| Crystal | Space group | Case | Functional | Result |
|---|---|---|---|---|
| TaWO4 | P-6m2 | +1.5% biaxial strain in the (0001) plane, other dimensions held | rVV10 | nearest-neighbor distance averaged over all atoms 2.096 Å; shortest W–neighbor distance in the first coordination shell 2.100 Å; longest W bond length in the first coordination shell 2.100 Å |
| SrNbPS6 | P312 | on the lattice of SrNbSbS6 | DFT (LDA) | nearest-neighbor distance averaged over all atoms 2.393 Å; ⟨d_NN⟩ (P site, 6-fold coordination) 2.288 Å |